α-cristobalite SiO2(101) with 4.9 single silanols per nm², band of the skeletal bend at CH bonded to two C and O (mixed with the skeletal bend at Hf bonded to five O; the lower in wavenumber of 2 such; one mode per cell) at the reacting site after the step O-H* + Hf(OiPr)4 → O-Hf(OiPr)3* + iPrOH, 1.6 nm² cell by r2SCAN+rVV10 (remark: the product may have lower forms) -> band composition (share of the assigned motion) 37 %